According to CCSD(T)//PBE0-D3(BJ), the gas-phase reaction [Ga(NH2)3]2 → 2 Ga(NH2)3 (remark: not checked against measurements) has a ΔH_diss(298 K) of 164.2 kJ mol⁻¹.
At the rev-vdW-DF2 level, adsorbed Al(acac)(CH₃) on ruthenium (101̄5) (acac: acetylacetonate) (remark: some starts fell apart, so it may be short-lived) shows a d_max(C-O) within the adsorbate of 1.42 angstrom.
At the optB88-vdW//rev-vdW-DF2 level, *SiH₂Cl → *SiH₂ + *Cl on t-WSi₂(112) (tetragonal phase, Si-terminated) (remark: not checked against measurements) shows a reaction energy at infinite separation of the adsorbed species of -0.44 eV.
At the PBE0-D3(BJ) level, the gas-phase reaction Be(OtBu)2 → Be(OH)(OtBu) + Me2C=CH2 (remark: not checked against measurements) shows a ΔH‡ (298 K), one step of 250.1 kJ mol⁻¹ and a ΔS^‡ for one step at 298 K, 1 bar of 11 J/(mol K).